LAK ΔSCF on r²SCAN geometries gives an O atom (neighbours Ga at 1.83 Å (which has 4 O), Ga at 1.84 Å (4 O), Zn at 1.99 Å (4 O)) in low-density a-InGaZnO₄ (ρ = 4.75 g/cm³) (quenched sample no. 1, free of defects) (remark: not checked against measurements; a learned potential made the glass) an O 1s binding energy relative to the average for oxygen in the defect-free film of 0.54 eV.